Computed values

With DFT-PBEsol, we obtain for monoclinic Zn-In-Cd compound ZnInCd₃ (Cm, monoclinic) a mean distance from the Cd site to its first shell of neighbours of 2.882 Å.

With DFT-PBEsol, we obtain for monoclinic PbCdSn₄S₂Te₄ (Cm, monoclinic) a mean distance from the Cd site to its first shell of neighbours of 2.698 Å.